DFT results

With r2SCAN+rVV10, we obtain for a rearranged form of fluorinated β-Ga2O3(010), with terminal F and bridging F, after adsorbing 0.7 HF per nm² (1.37 nm² cell) (remark: a rebuilt layer, which a real surface needn't reach; from a provisional projection) a mean F-Ga ICOHP (added F bonded to 1 Ga) of -6.76 eV and a mean F-Ga bond order ICOBI (added F bonded to 1 Ga) of 0.61.